Si on Ga's site with added H near the interface of amorphous Al2O3 on β-Ga2O3(-201), 2.3 Å into the β-Ga2O3 from interface 1
functional: r2SCAN
remark: one site in one model; its depth differs with its charge; this method missed its lab check
equilibrium O-H bond length, charge state +2: 1.005 Å
harmonic O-H stretch wavenumber, charge state +2: 2915 1/cm
anharmonic ν(O-H), q = +2: 2485 1/cm
harmonic ν(O-D) at q = +2: 2122 1/cm
anharmonic O-D stretching frequency, charge state +2: 1900 1/cm

V_O–H complex near the a-HfO<sub>2</sub>/a-InGaZnO<sub>4</sub> interface, 6.3 Å into the amorphous InGaZnO4 from interface 1
functional: r2SCAN
remark: one site in one model; the passivant doesn't stay bonded at the defect; its depth differs with its charge; this method missed its lab check
equilibrium O-H bond length, charge state +3: 0.969 Å
harmonic O-H stretch wavenumber, charge state +3: 3647 1/cm
anharmonic ν(O-H), q = +3: 3433 1/cm
harmonic ν(O-D) at q = +3: 2655 1/cm
anharmonic O-D stretching frequency, charge state +3: 2542 1/cm